Compound & Theory & Remark & Result \\
\hline
reaction Ru(C6H6)* + O* → Ru* + cyclo[CH(O)CHCHCHCHCH]* on Ru(10-15) & harmonic transition-state theory on r²SCAN+rVV10//rev-vdW-DF2 & the same calculation in rev-vdW-DF2 missed its lab check on barriers; the saddle is only one stage's, and another may be higher; DFT didn't follow the whole path & log10 of the forward rate constant in s⁻¹ (200 °C, per site at unit coverages) -13.3; log10 of the forward rate constant in s⁻¹ (300 °C, per site at unit coverages) -8.9; log10 of the forward rate constant in s⁻¹ (400 °C, per site at unit coverages) -5.8; log10 of the backward rate constant in s⁻¹ (300 °C, per site at unit coverages) 6.5 \\
AlHI$_2$* dissociation to AlI$_2$* + H* at the (110) surface of molybdenum & harmonic transition-state theory on optB88-vdW//rev-vdW-DF2 & the same calculation in rev-vdW-DF2 missed its lab check on barriers; a bond is so stretched that an adsorbate may be little more than its pieces; no saddle, as the path falls straight to the products; a reactant or product has no intact minimum; further bonds break past the saddle & log10 of the forward rate constant in s⁻¹ (200 °C) 11.9; log10 of the forward rate constant in s⁻¹ (300 °C) 12.1; log10 of the forward rate constant in s⁻¹ (400 °C) 12.2 \\